Relaxed structures from a DFT study of these cases:
- a Si vacancy with added 4 H near the interface of amorphous SiO2 on amorphous InGaZnO4
- a Si vacancy near the interface of amorphous SiO2 on amorphous InGaZnO4

They can include metastable forms and reference structures, such as a clean host or a free molecule. Learned potentials proposed many of the starting structures, and made any amorphous part.

A periodic cell (Ga20H4In20O150Si34Zn20, charge +4), relaxed in r2SCAN:
248
Lattice="11 0 0 0 11 0 0 0 26.3236" pbc="T T T"
O 4.738 10.349 0.004
Si 9.284 10.117 0.089
O 7.589 10.028 0.155
O 9.757 0.593 0.359
O 6.696 1.946 0.383
Zn 8.836 2.183 0.522
O 4.588 3.804 0.531
Zn 0.444 5.829 0.547
O 1.528 7.526 0.489
Ga 6.247 0.215 0.718
O 2.109 2.554 0.684
O 2.102 10.472 0.803
In 5.365 5.856 0.922
O 9.55 6.084 0.97
O 6.625 7.51 1.119
O 9.971 9.093 1.169
In 8.613 7.606 1.889
Ga 0.897 8.76 1.891
Zn 2.991 3.912 1.952
O 9.07 3.307 2.065
O 1.084 4.793 2.148
In 1.915 1.05 2.171
O 6.027 10.828 2.475
O 4.289 5.451 2.676
Zn 4.602 9.418 2.696
Ga 10.703 3.663 2.785
O 2.688 8.489 2.823
O 5.993 2.899 3.136
O 10.941 7.527 3.074
O 0.708 10.27 3.155
O 0.469 2.076 3.292
Zn 7.857 2.573 3.335
O 3.504 10.965 3.344
O 3.151 2.55 3.406
Zn 3.65 7.029 3.739
O 8.127 8.568 3.653
Ga 5.56 4.564 3.77
Zn 0.824 5.965 3.836
Zn 7.453 10.349 3.775
O 7.017 5.693 3.876
In 5.044 1.256 3.999
O 8.541 0.936 4.102
Ga 2.243 9.872 4.142
O 5.113 8.27 4.247
O 10.35 4.613 4.402
In 10.613 0.646 4.564
Zn 6.836 7.458 4.828
In 9.945 8.246 4.765
O 2.396 6.186 4.961
Ga 2.51 2.193 5.118
In 8.408 4.979 5.319
O 6.256 10.948 5.254
O 1.675 0.552 5.418
O 4.785 4.607 5.436
O 7.308 3.208 5.567
O 2.617 9.069 5.718
O 10.002 10.022 5.738
O 4.183 1.823 5.908
O 8.633 6.974 5.865
Zn 5.093 9.407 5.905
O 1.818 3.582 6.139
Zn 10.869 3.694 6.143
O 0.221 7.215 6.134
In 7.945 1.233 6.235
O 10.131 1.902 6.215
Ga 3.137 4.934 6.243
Ga 1.979 7.534 6.492
Ga 5.664 3.542 6.733
O 6.221 7.994 6.87
O 9.522 4.788 7.237
In 2.058 10.526 7.278
O 3.2 6.429 7.402
Ga 9.99 6.689 7.432
O 6.17 1.86 7.535
O 4.287 10.155 7.541
Ga 4.562 0.984 7.652
O 6.591 4.931 7.675
Zn 9.889 9.964 7.652
O 3.966 3.936 7.794
O 7.88 10.66 7.829
Zn 5.319 6.518 7.892
Ga 7.461 8.79 7.965
Zn 10.525 1.735 8.202
O 1.737 8.638 8.242
O 8.633 2.183 8.331
O 9.211 8.196 8.283
O 2.833 1.254 8.396
O 0.314 10.975 8.433
Ga 8.02 3.968 8.469
Ga 2.553 3.065 8.556
O 0.422 6.209 8.705
O 0.726 3.24 8.836
Ga 7.108 1.141 9.137
In 2.338 6.95 9.404
Ga 10.845 4.708 9.529
O 4.505 7.508 9.452
In 4.806 9.552 9.649
O 5.189 0.628 9.654
O 6.845 8.819 9.719
O 6.864 3.076 9.814
O 9.007 4.874 9.799
Zn 0.924 9.559 9.885
O 3.36 3.105 10.37
Zn 5.214 3.825 10.409
O 2.925 10.062 10.729
O 7.761 0.47 10.788
In 3.277 1.08 10.89
O 6.225 5.609 10.936
O 3.32 5.784 10.891
In 8.41 9.416 10.926
O 10.381 10.094 10.951
Ga 8.051 5.694 11.14
O 1.344 7.969 11.112
Ga 4.853 6.786 11.213
O 0.466 4.936 11.299
O 9.918 2.258 11.366
Zn 2.302 4.278 11.498
In 7.883 2.423 11.56
O 8.932 7.196 11.724
Ga 10.72 0.674 11.835
O 1.426 1.348 11.996
O 4.777 8.487 12.047
O 5.882 2.73 12.236
In 0.113 6.861 12.34
Zn 10.414 3.759 12.466
O 8.182 4.374 12.484
In 2.666 8.887 12.61
O 7.515 9.358 12.89
O 3.787 1.404 13.048
O 4.792 5.771 13.288
O 2.267 6.863 13.444
Si 5.296 1.814 13.489
O 2.576 4.184 13.488
Ga 5.673 9.399 13.452
O 9.95 10.916 13.493
Zn 7.967 0.137 13.629
O 6.023 0.34 13.606
Zn 8.281 7.678 13.649
In 6.434 4.457 13.685
O 10.576 5.319 13.784
Si 3.236 5.628 13.759
O 1.284 9.837 13.841
In 2.014 2.08 13.921
O 10.234 8.134 13.874
O 8.326 2.043 14.037
O 10.959 2.606 14.016
Si 10.75 9.653 14.217
O 4.017 9.428 14.414
O 5.488 2.889 14.692
O 8.085 5.894 14.737
O 6.53 8.085 14.678
Si 9.673 2.234 14.864
Si 9.543 5.341 14.963
O 3.583 5.866 15.521
H 4.326 6.536 15.473
O 5.894 7.139 15.492
O 9.442 3.814 15.724
O 10.239 9.767 15.791
O 2.128 2.213 15.932
Si 3.95 9.853 15.978
H 10.502 7.103 16.1
O 9.927 1.351 16.17
O 10.423 6.138 16.268
O 5.312 10.664 16.293
O 2.655 10.693 16.415
O 7.863 10.852 16.518
H 9.393 3.757 16.698
Si 9.481 10.869 16.692
O 6.357 7.375 16.872
O 3.97 8.55 16.967
Si 2.386 1.153 17.091
O 4.294 3.876 17.09
Si 3.436 5.204 17.08
Si 6.458 0.272 17.233
O 1.829 5.103 17.303
O 6.232 1.884 17.355
Si 0.362 5.67 17.675
Si 5.005 7.668 17.803
Si 4.888 2.602 17.916
O 3.696 1.534 18.006
O 4.199 6.253 18.065
O 1.174 1.06 18.15
O 9.913 10.705 18.228
O 0.446 7.14 18.289
O 10.409 4.574 18.361
O 6.401 10.652 18.727
Si 10.866 0.757 19.022
O 9.964 2.11 19.172
O 5.646 8.177 19.197
O 5.302 3.207 19.377
O 2.525 8.194 19.609
Si 10.225 3.594 19.713
Si 1.07 7.504 19.753
H 5.152 5.924 19.905
Si 5.802 9.703 19.875
O 4.266 10.053 20.266
O 3.045 4.09 20.379
O 1.248 6.061 20.444
O 0.266 0.158 20.452
O 0.597 3.57 20.537
O 0.098 8.509 20.53
O 9.03 4.153 20.638
Si 4.589 3.817 20.661
O 5.14 5.476 20.774
Si 3.25 8.959 20.862
Si 1.671 4.631 21.056
O 6.642 9.784 21.227
Si 0.538 9.856 21.361
O 4.004 7.771 21.702
O 2.116 9.695 21.72
O 4.931 3.113 22.025
Si 4.935 6.559 22.156
Si 8.775 4.006 22.253
O 6.445 6.963 22.368
O 7.489 3.065 22.479
O 1.829 4.784 22.631
O 10.737 9.945 22.721
O 5.983 0.869 22.8
O 8.839 8.104 22.79
Si 6.669 10.392 22.768
O 10.136 3.474 22.929
O 8.502 5.466 22.927
Si 6.082 2.457 23.003
O 8.24 10.653 23.09
O 4.277 5.57 23.226
Si 7.833 6.925 23.206
Si 9.353 9.531 23.411
O 6.006 9.358 23.788
Si 2.817 5.097 23.875
O 5.739 2.929 24.5
Si 10.525 3.477 24.524
O 2.905 3.728 24.721
O 2.323 6.418 24.657
O 0.688 2.382 24.758
O 7.535 6.945 24.795
O 2.803 9.133 25.041
O 9.623 9.419 24.981
O 2.948 0.96 25.087
O 10.874 4.959 25.127
O 9.069 3.214 25.233
Si 2.188 2.394 25.398
In 6.151 8.518 25.645
In 8.671 5.296 25.66
Si 2.721 7.629 25.682
Si 3.129 10.519 25.869
Si 5.907 3.259 26.088
O 4.278 7.307 26.129
O 6.831 4.6 26.301

A periodic cell (Ga20H4In20O150Si34Zn20, charge +2), relaxed in r2SCAN:
248
Lattice="11 0 0 0 11 0 0 0 26.3236" pbc="T T T"
O 4.78 10.307 0.031
Si 9.352 10.129 0.071
O 7.658 10.005 0.158
O 6.751 1.923 0.441
O 9.806 0.575 0.504
O 1.571 7.502 0.512
Zn 8.865 2.164 0.603
O 4.667 3.769 0.576
Zn 0.479 5.811 0.555
Ga 6.299 0.179 0.713
O 2.171 2.529 0.723
O 2.131 10.442 0.819
In 5.417 5.824 0.906
O 9.575 6.04 0.99
O 6.641 7.505 1.138
O 10.038 9.038 1.093
In 8.642 7.607 1.838
Ga 0.92 8.755 1.865
Zn 3.016 3.903 1.957
O 9.069 3.307 2.143
In 1.9 1.032 2.18
O 1.095 4.777 2.178
O 6.032 10.81 2.474
O 4.292 5.451 2.663
Zn 4.61 9.405 2.685
Ga 10.714 3.661 2.826
O 2.716 8.483 2.827
O 10.966 7.536 3.079
O 0.71 10.267 3.147
O 5.981 2.882 3.159
O 0.474 2.068 3.324
O 3.144 2.558 3.432
Zn 7.842 2.563 3.382
O 3.501 10.957 3.352
O 8.152 8.578 3.608
Zn 3.659 7.019 3.741
Ga 5.535 4.551 3.766
Zn 0.815 5.965 3.849
Zn 7.448 10.34 3.772
O 6.994 5.67 3.87
In 5.027 1.243 4.004
O 8.54 0.918 4.133
Ga 2.238 9.855 4.132
O 5.121 8.265 4.275
O 10.383 4.588 4.457
In 10.61 0.649 4.601
Zn 6.848 7.46 4.796
In 9.942 8.246 4.757
O 2.395 6.181 4.963
Ga 2.498 2.209 5.135
O 6.245 10.942 5.248
In 8.415 4.974 5.288
O 1.667 0.572 5.421
O 4.746 4.588 5.434
O 7.296 3.212 5.564
O 2.55 9.059 5.713
O 8.585 6.982 5.809
O 10.069 9.999 5.766
O 4.178 1.861 5.909
Zn 5.108 9.408 5.936
O 0.181 7.145 6.112
O 1.835 3.575 6.245
In 7.918 1.232 6.25
O 10.087 1.891 6.268
Zn 10.845 3.688 6.256
Ga 3.131 4.963 6.26
Ga 1.921 7.533 6.499
Ga 5.647 3.522 6.7
O 6.205 8.028 6.946
O 9.437 4.8 7.222
In 1.994 10.519 7.272
O 3.178 6.445 7.408
Ga 9.94 6.675 7.435
O 6.141 1.84 7.492
O 4.226 10.167 7.522
Ga 4.503 0.998 7.655
O 6.488 4.944 7.681
Zn 9.861 9.947 7.684
O 7.853 10.674 7.839
O 3.974 3.93 7.895
Zn 5.275 6.6 7.951
Ga 7.431 8.813 8.068
O 9.172 8.184 8.25
O 1.636 8.634 8.213
O 2.745 1.269 8.316
Zn 10.418 1.722 8.291
O 8.544 2.218 8.406
Ga 2.414 3.069 8.485
Ga 7.907 4.002 8.514
O 0.269 10.986 8.462
O 0.359 6.192 8.698
O 0.586 3.286 8.768
Ga 7.021 1.113 9.124
In 2.257 6.971 9.399
O 4.402 7.596 9.492
O 5.115 0.666 9.593
Ga 10.721 4.729 9.575
In 4.753 9.607 9.674
O 6.643 3.116 9.777
Zn 4.952 4.111 9.845
O 8.881 4.977 9.771
O 6.795 8.888 9.805
Zn 0.831 9.569 9.919
O 3.182 3.091 10.291
O 3.334 5.654 10.649
O 7.635 0.463 10.803
O 6.128 5.697 10.788
O 2.906 10.098 10.765
In 3.129 1.125 10.873
O 10.247 10.136 10.899
O 1.343 8.009 11.099
Ga 7.914 5.744 11.2
Ga 4.738 6.789 11.249
In 8.285 9.41 11.185
O 9.822 2.343 11.277
O 0.364 4.984 11.308
In 7.772 2.458 11.422
Zn 2.206 4.298 11.46
Ga 10.559 0.748 11.75
O 8.842 7.258 11.693
O 1.27 1.435 11.938
O 4.692 8.396 12.23
In 0.061 6.933 12.334
O 8.261 4.313 12.358
O 5.981 2.743 12.507
Zn 10.255 3.865 12.52
In 2.599 8.954 12.7
H 4.69 4.79 12.822
O 3.676 1.468 12.975
O 4.411 5.669 13.117
O 7.432 9.225 13.244
O 9.761 0.059 13.38
O 2.299 4.168 13.41
Si 5.182 1.7 13.468
O 2.083 6.892 13.459
O 5.919 0.268 13.638
O 10.247 8.396 13.646
O 10.246 5.6 13.745
Ga 5.592 9.226 13.723
O 1.216 10.175 13.709
Zn 8.407 7.544 13.764
Zn 7.85 0.14 13.925
In 1.789 2.051 13.891
Si 2.913 5.589 13.924
O 7.052 6.03 14.013
O 10.772 2.765 14.105
In 7.03 3.998 14.064
Si 10.689 9.875 14.102
O 8.14 2.135 14.248
H 6.349 6.561 14.496
O 3.85 9.564 14.463
O 5.303 2.755 14.773
Si 9.49 2.584 15.056
O 5.721 7.8 15.12
Si 9.917 5.486 15.299
H 4.732 2.942 15.548
O 8.989 4.119 15.521
O 3.3 5.56 15.484
O 9.058 6.825 15.717
O 10.262 10.053 15.673
O 2.298 2.18 15.84
Si 3.868 9.856 16.072
O 0.254 5.335 16.163
O 9.797 1.604 16.286
H 8.296 6.844 16.313
O 5.27 10.67 16.3
O 6.425 7.877 16.421
O 7.849 10.898 16.399
O 2.588 10.689 16.557
Si 9.475 0.049 16.656
O 4.518 3.772 16.988
Si 3.628 5.138 16.998
Si 2.386 1.206 17.11
O 3.953 8.577 17.053
Si 6.458 0.246 17.218
O 6.241 1.848 17.36
Si 5.198 7.689 17.563
Si 0.68 5.36 17.716
O 4.636 6.189 17.696
O 2.242 4.913 17.8
O 3.68 1.57 18.049
Si 4.938 2.574 18.015
O 1.096 1.251 18.073
O 9.902 10.775 18.173
O 0.55 6.881 18.257
O 10.666 4.403 18.529
O 6.485 10.655 18.711
Si 10.888 0.762 19.023
O 5.906 8.146 18.956
O 9.96 2.022 19.432
O 5.35 3.153 19.447
O 2.609 7.917 19.593
Si 1.113 7.303 19.71
Si 5.896 9.582 19.771
Si 10.348 3.524 19.857
O 4.334 9.831 20.123
O 0.457 0.015 20.317
O 0.165 8.401 20.413
O 3.133 4.084 20.465
O 1.194 5.958 20.595
O 0.691 3.416 20.74
Si 4.704 3.887 20.728
O 9.146 4.172 20.745
Si 3.353 8.734 20.787
O 5.33 5.368 20.89
Si 1.751 4.548 21.139
Si 0.659 9.716 21.243
O 6.677 9.694 21.17
O 2.221 9.514 21.631
O 4.141 7.658 21.708
O 4.942 3.011 22.054
Si 5.077 6.405 22.105
Si 8.828 3.982 22.326
O 7.526 3.064 22.544
O 6.537 6.953 22.467
O 10.849 9.87 22.607
O 1.925 4.719 22.722
Si 6.756 10.339 22.688
O 6.085 0.815 22.755
O 8.969 8.045 22.849
O 8.343 10.601 22.942
Si 6.111 2.403 22.992
O 10.166 3.404 23.017
O 8.576 5.415 23.103
O 4.394 5.571 23.342
Si 7.914 6.91 23.268
Si 9.47 9.524 23.337
O 6.128 9.373 23.797
Si 2.941 5.069 23.913
O 5.777 2.795 24.532
Si 10.593 3.426 24.586
O 2.374 6.359 24.723
O 0.766 2.342 24.813
O 3.001 3.706 24.8
O 7.647 6.986 24.873
O 9.736 9.577 24.921
O 3.016 0.934 25.131
O 2.841 9.103 25.066
O 10.933 4.917 25.175
O 9.154 3.161 25.329
Si 2.27 2.378 25.428
In 8.732 5.262 25.635
In 6.198 8.487 25.618
Si 2.768 7.593 25.7
Si 3.172 10.485 25.89
Si 5.96 3.214 26.085
O 6.873 4.574 26.248
O 4.324 7.301 26.166

A periodic cell (Ga20H4In20O150Si34Zn20, charge +2), relaxed in r2SCAN:
248
Lattice="11 0 0 0 11 0 0 0 26.3236" pbc="T T T"
Si 9.307 10.092 0.125
O 4.74 10.266 0.072
O 7.616 9.966 0.194
O 6.722 1.889 0.384
O 9.757 0.546 0.531
O 1.559 7.453 0.504
Zn 8.834 2.151 0.602
O 4.65 3.736 0.558
Zn 0.465 5.766 0.587
Ga 6.268 0.158 0.717
O 2.152 2.491 0.725
O 2.079 10.401 0.799
In 5.404 5.783 0.908
O 9.561 5.98 1.029
O 6.653 7.447 1.137
O 10.003 9.005 1.143
In 8.641 7.551 1.894
Ga 0.918 8.715 1.873
Zn 3.009 3.861 1.966
In 1.873 0.99 2.178
O 9.044 3.229 2.187
O 1.076 4.726 2.204
O 6.044 10.793 2.481
Zn 4.597 9.38 2.643
O 4.313 5.396 2.675
O 2.691 8.445 2.817
Ga 10.685 3.62 2.865
O 10.961 7.472 3.079
O 0.719 10.24 3.13
O 6.01 2.847 3.166
O 0.469 2.033 3.343
O 3.494 10.925 3.3
O 3.159 2.532 3.44
Zn 7.861 2.468 3.467
Zn 3.658 6.984 3.715
O 8.16 8.512 3.687
Ga 5.553 4.505 3.796
Zn 7.387 10.26 3.833
Zn 0.814 5.907 3.885
In 5.023 1.204 3.976
O 7.017 5.623 3.95
Ga 2.242 9.829 4.131
O 8.544 0.796 4.217
O 5.12 8.229 4.198
O 10.351 4.541 4.505
In 10.634 0.595 4.618
Zn 6.806 7.399 4.836
In 9.973 8.16 4.784
O 2.421 6.143 4.953
Ga 2.547 2.196 5.152
O 6.147 10.879 5.254
O 1.75 0.543 5.382
In 8.386 4.926 5.405
O 4.769 4.572 5.468
O 7.279 3.12 5.596
O 2.667 9.009 5.696
O 10.555 9.839 5.761
O 4.259 1.891 5.918
O 8.618 6.962 5.927
Zn 4.994 9.32 5.909
O 0.222 7.028 6.128
In 7.898 1.179 6.32
O 10.115 1.826 6.283
O 1.861 3.543 6.266
Zn 10.856 3.629 6.291
Ga 3.146 4.942 6.269
Ga 1.953 7.501 6.499
Ga 5.607 3.43 6.727
O 6.139 7.861 6.843
In 1.954 10.465 7.224
O 9.446 4.742 7.299
O 3.149 6.377 7.438
Ga 9.979 6.63 7.478
O 8.06 10.428 7.478
Ga 4.481 0.937 7.645
O 6.127 1.746 7.628
Zn 9.953 9.84 7.589
O 4.263 10.114 7.571
O 6.54 4.812 7.7
Ga 7.436 8.709 7.822
O 4.002 3.851 7.953
Zn 5.349 6.497 8.102
O 2.723 1.21 8.196
O 1.637 8.589 8.18
Zn 10.384 1.627 8.297
O 9.18 8.132 8.348
O 8.502 2.128 8.393
Ga 2.391 2.986 8.466
O 0.272 10.923 8.479
Ga 7.938 3.911 8.566
O 0.547 3.21 8.739
O 0.348 6.139 8.743
Ga 6.894 1.275 9.353
In 2.242 6.928 9.407
O 4.341 7.601 9.478
Ga 10.741 4.651 9.584
O 6.792 8.906 9.571
In 4.75 9.591 9.696
O 5.025 0.671 9.763
Zn 4.904 4.016 9.932
O 8.911 4.762 9.905
Zn 0.973 9.616 9.946
O 6.696 3.067 9.997
O 3.028 2.98 10.273
O 6.143 5.805 10.443
In 8.557 9.386 10.549
O 3.372 5.582 10.633
O 7.809 0.412 10.701
O 2.849 10.086 10.804
In 3.163 1.092 11.05
O 10.414 10.148 10.988
Ga 7.861 5.743 11.101
O 1.293 7.949 11.083
Ga 4.749 6.742 11.205
O 0.395 4.943 11.306
O 8.906 7.297 11.371
O 9.763 2.32 11.52
Zn 2.234 4.272 11.47
In 7.742 2.489 11.794
Ga 10.581 0.717 11.954
O 1.313 1.372 12.133
O 5.026 3.523 12.089
O 4.635 8.376 12.122
In 10.934 6.911 12.294
H 7.731 7.474 12.425
H 4.76 4.411 12.474
Zn 10.437 3.778 12.564
O 7.77 4.526 12.56
In 2.584 8.861 12.688
O 6.31 1.392 12.883
O 6.931 7.22 12.978
O 3.77 1.504 13.248
O 4.553 5.791 13.172
Si 5.117 2.38 13.269
O 2.431 4.189 13.408
O 2.078 6.855 13.391
O 9.772 10.957 13.501
O 10.316 5.367 13.707
O 10.073 8.243 13.752
Ga 5.608 8.535 13.75
O 1.178 9.893 13.82
Si 3.033 5.646 13.873
Zn 7.643 0.296 13.996
In 1.908 2.144 14.028
O 10.887 2.675 14.148
In 6.582 5.411 14.082
O 7.126 9.51 14.148
Si 10.633 9.719 14.176
O 8.278 2.093 14.331
O 4.042 9.373 14.462
O 5.478 3.392 14.56
Zn 8.3 8.058 14.609
Si 9.642 2.34 15.082
Si 9.767 5.452 15.195
O 8.335 6.182 15.249
O 5.651 7.082 15.238
H 5.02 3.409 15.433
O 3.244 5.631 15.473
O 10.121 9.774 15.759
O 9.406 3.877 15.891
O 2.166 2.348 16.017
Si 4.013 9.932 15.992
O 10.912 5.893 16.222
O 5.378 10.804 16.204
O 10.034 1.368 16.293
O 2.725 10.834 16.331
O 6.344 7.578 16.451
O 7.908 10.941 16.65
Si 9.527 10.892 16.765
H 9.634 3.879 16.857
O 4.444 3.875 16.973
Si 3.49 5.214 16.994
Si 2.445 1.233 17.126
O 4.039 8.734 17.078
Si 6.463 0.355 17.264
O 6.264 1.973 17.317
Si 5.137 7.689 17.621
O 2.029 5.023 17.682
Si 0.504 5.577 17.692
O 4.385 6.279 17.82
O 3.754 1.601 18.038
Si 4.947 2.676 17.971
O 1.249 1.056 18.184
O 10.032 10.646 18.266
O 10.509 4.448 18.371
O 0.414 6.993 18.437
O 6.325 10.783 18.76
O 5.901 8.214 18.957
Si 10.964 0.711 19.078
O 10.03 2.028 19.282
O 5.367 3.268 19.395
O 2.542 7.989 19.688
Si 10.334 3.537 19.75
Si 5.846 9.638 19.799
Si 1.052 7.381 19.861
O 4.296 9.854 20.201
O 3.144 4.192 20.411
O 0.418 0.104 20.486
O 0.71 3.488 20.574
O 0.13 8.48 20.584
Si 4.713 3.957 20.695
O 9.144 4.121 20.683
O 1.157 6.022 20.714
O 5.352 5.426 20.903
Si 3.321 8.774 20.884
Si 1.753 4.582 21.117
O 6.665 9.719 21.181
Si 0.652 9.794 21.395
O 4.103 7.668 21.772
O 2.219 9.574 21.75
O 4.939 3.03 21.99
Si 5.063 6.425 22.143
Si 8.829 3.976 22.277
O 7.52 3.067 22.5
O 6.509 6.992 22.526
O 6.065 0.832 22.739
O 1.931 4.617 22.708
Si 6.738 10.355 22.707
O 8.96 8.066 22.846
O 10.853 9.932 22.763
Si 6.096 2.423 22.951
O 10.163 3.406 22.987
O 8.58 5.428 23.001
O 8.325 10.614 22.975
O 4.377 5.535 23.337
Si 7.926 6.906 23.256
Si 9.439 9.532 23.395
O 6.109 9.404 23.831
Si 2.927 5.02 23.907
O 5.757 2.828 24.485
Si 10.573 3.41 24.568
O 2.357 6.322 24.698
O 0.745 2.324 24.803
O 2.984 3.668 24.806
O 7.68 6.952 24.866
O 9.663 9.515 24.981
O 2.992 0.895 25.13
O 2.83 9.059 25.061
O 10.908 4.898 25.174
O 9.136 3.135 25.311
Si 2.247 2.34 25.43
In 6.209 8.45 25.625
In 8.725 5.238 25.659
Si 2.756 7.547 25.69
Si 3.142 10.443 25.892
Si 5.939 3.194 26.055
O 6.86 4.545 26.24
O 4.317 7.256 26.155

A periodic cell (Ga20H4In20O150Si34Zn20, charge +2), relaxed in r2SCAN:
248
Lattice="11 0 0 0 11 0 0 0 26.3236" pbc="T T T"
Si 9.289 10.065 0.04
O 4.775 10.32 0
O 9.775 0.55 0.196
O 7.601 9.978 0.17
O 6.758 1.903 0.431
Zn 8.896 2.144 0.508
Zn 0.464 5.831 0.519
O 1.56 7.522 0.484
O 4.659 3.755 0.56
Ga 6.276 0.173 0.731
O 2.176 2.556 0.693
O 2.135 10.47 0.801
In 5.41 5.804 0.901
O 9.563 6.088 0.907
O 6.667 7.457 1.087
O 10.002 9.1 1.156
In 8.645 7.598 1.863
Ga 0.924 8.767 1.878
O 9.069 3.292 2.036
Zn 3.008 3.919 1.963
O 1.084 4.794 2.132
In 1.941 1.056 2.169
O 6.038 10.815 2.492
O 4.296 5.454 2.657
Zn 4.615 9.424 2.729
Ga 10.696 3.67 2.762
O 2.706 8.506 2.83
O 10.941 7.529 3.044
O 5.978 2.914 3.129
O 0.718 10.274 3.145
O 0.438 2.061 3.221
Zn 7.845 2.596 3.318
O 3.145 2.55 3.401
O 3.52 10.977 3.353
O 8.131 8.587 3.609
Zn 3.673 7.034 3.722
Ga 5.555 4.574 3.782
Zn 0.81 5.96 3.823
Zn 7.474 10.371 3.801
O 7.008 5.709 3.856
In 5.056 1.27 4.013
O 8.531 0.974 4.109
Ga 2.244 9.902 4.146
O 5.122 8.279 4.288
O 10.325 4.62 4.369
In 10.607 0.687 4.559
In 9.941 8.266 4.729
Zn 6.852 7.484 4.817
O 2.388 6.226 4.923
Ga 2.525 2.218 5.13
In 8.395 4.989 5.309
O 6.269 10.971 5.271
O 1.668 0.584 5.404
O 4.766 4.666 5.441
O 7.275 3.244 5.531
O 2.621 9.116 5.723
O 9.986 10.045 5.688
O 8.612 6.995 5.817
O 4.202 1.865 5.902
O 1.77 3.651 5.998
Zn 5.121 9.439 5.955
Zn 10.845 3.726 6.149
O 0.198 7.216 6.084
O 10.113 1.93 6.216
Ga 3.093 4.954 6.242
In 7.918 1.298 6.272
Ga 1.954 7.564 6.414
Ga 5.623 3.585 6.742
O 6.251 8.056 6.932
O 9.496 4.821 7.217
In 2.054 10.588 7.294
O 3.165 6.484 7.355
Ga 9.955 6.72 7.4
O 6.176 1.952 7.548
Zn 9.825 10.045 7.594
O 4.283 10.209 7.561
Ga 4.579 1.044 7.706
O 6.558 4.958 7.692
O 3.887 3.965 7.769
Zn 5.296 6.565 7.843
O 7.86 10.71 7.878
Ga 7.461 8.845 8.081
Zn 10.52 1.801 8.227
O 9.219 8.245 8.231
O 1.625 8.706 8.196
O 2.821 1.306 8.341
O 8.624 2.23 8.335
O 0.264 0.023 8.402
Ga 7.971 4.002 8.54
Ga 2.582 3.08 8.698
O 0.364 6.257 8.665
O 0.733 3.304 8.822
Ga 7.128 1.221 9.246
In 2.251 7.035 9.319
O 4.442 7.635 9.344
Ga 10.822 4.758 9.527
O 5.24 0.729 9.609
In 4.847 9.663 9.678
O 8.981 4.973 9.792
O 6.843 8.87 9.842
Zn 0.601 9.488 9.77
O 6.938 3.1 9.923
O 3.384 3.11 10.464
Zn 5.285 3.772 10.614
O 3.2 5.747 10.659
O 7.697 0.501 10.927
O 6.183 5.654 10.882
O 10.271 10.18 10.946
Ga 4.695 6.745 10.967
O 1.376 8.116 11.041
O 3.273 10.181 11.006
In 3.411 1.179 11.24
Ga 8.075 5.734 11.209
In 8.302 9.5 11.207
O 0.439 5.006 11.264
O 9.877 2.337 11.39
Zn 2.291 4.336 11.578
O 8.992 7.306 11.64
In 7.853 2.433 11.826
Ga 10.671 0.744 11.875
O 1.407 1.379 12.064
O 5.803 2.579 12.186
O 4.652 8.121 12.172
H 6.368 6.39 12.29
In 0.155 6.941 12.275
Zn 10.376 3.858 12.493
O 8.169 4.471 12.602
In 2.697 8.935 12.662
O 6.734 6.76 13.129
O 3.738 1.824 13.3
O 4.319 5.547 13.343
O 7.296 9.285 13.399
O 2.131 4.245 13.536
O 2.064 6.951 13.477
O 9.86 10.963 13.47
Si 5.298 2.179 13.689
H 4.654 4.664 13.67
O 10.536 5.428 13.716
Zn 8.515 7.72 13.681
Ga 5.664 8.296 13.749
O 10.357 8.288 13.742
O 1.337 10.041 13.813
In 1.85 2.115 14.039
Si 2.813 5.64 14.025
Zn 7.59 0.102 14.093
O 8.25 2.054 14.079
O 10.841 2.66 14.053
Si 10.795 9.793 14.17
O 5.886 0.852 14.313
In 6.888 5.063 14.354
O 4.157 9.252 14.443
O 5.503 3.581 14.552
Si 9.566 2.321 14.922
Si 9.89 5.484 15.148
O 8.48 6.252 15.138
O 5.765 6.936 15.346
O 9.33 3.893 15.728
O 3.061 5.664 15.651
O 10.332 9.887 15.754
Si 3.969 9.712 15.987
O 2.001 2.188 16.065
O 9.84 1.438 16.235
O 10.966 5.831 16.273
O 2.742 10.687 16.308
O 7.87 10.817 16.417
O 5.365 10.313 16.526
O 6.302 7.372 16.647
H 9.461 3.835 16.705
Si 9.496 10.901 16.668
O 3.809 8.381 16.935
Si 2.373 1.056 17.121
O 4.34 3.807 17.125
Si 3.325 5.027 17.074
Si 6.486 0.195 17.231
O 6.164 1.791 17.249
Si 5.037 7.657 17.649
O 1.918 4.846 17.837
Si 0.412 5.478 17.771
Si 4.879 2.509 17.947
O 3.674 1.454 18.03
O 4.259 6.167 18.073
O 1.192 0.787 18.189
O 9.829 10.665 18.216
O 10.313 4.403 18.34
O 0.397 6.872 18.557
O 6.581 10.719 18.78
H 4.5 5.857 19.004
O 5.707 8.231 18.998
Si 10.865 0.587 19.068
O 10.059 1.973 19.312
O 5.34 3.06 19.398
O 2.523 8.245 19.54
Si 10.207 3.509 19.729
Si 5.866 9.689 19.797
Si 1.209 7.345 19.861
O 4.324 10.058 20.159
O 0.567 3.699 20.531
O 0.212 10.898 20.468
O 3.067 3.688 20.554
O 4.967 5.404 20.599
O 1.779 6.029 20.588
Si 4.664 3.769 20.677
O 8.99 4.011 20.668
O 0.226 8.248 20.755
Si 3.321 8.957 20.781
Si 1.797 4.509 21.119
O 6.654 9.679 21.187
Si 0.613 9.678 21.439
O 4.12 7.779 21.57
O 2.217 9.673 21.714
Si 4.931 6.431 21.914
O 5.143 3.108 22.037
O 6.464 6.785 22.213
Si 8.826 3.891 22.29
O 7.647 2.859 22.62
O 1.812 4.633 22.715
O 8.835 7.975 22.749
Si 6.712 10.293 22.718
O 6.024 0.766 22.797
O 10.813 9.786 22.809
O 10.229 3.436 22.933
Si 6.171 2.352 23.032
O 8.503 5.345 22.971
O 8.296 10.535 23.014
O 4.253 5.586 23.125
Si 7.785 6.812 23.131
Si 9.368 9.387 23.385
O 6.064 9.261 23.751
Si 2.868 5.078 23.856
O 5.787 2.796 24.535
Si 10.613 3.475 24.524
O 2.36 6.396 24.655
O 7.468 6.864 24.723
O 0.784 2.394 24.77
O 3.018 3.74 24.763
O 2.84 9.119 25.047
O 9.549 9.261 24.971
O 3.016 0.956 25.101
O 10.93 4.97 25.108
O 9.165 3.202 25.246
Si 2.281 2.407 25.405
In 8.697 5.281 25.588
In 6.175 8.458 25.613
Si 2.757 7.606 25.674
Si 3.17 10.506 25.871
Si 5.965 3.2 26.101
O 4.305 7.279 26.142
O 6.884 4.547 26.274
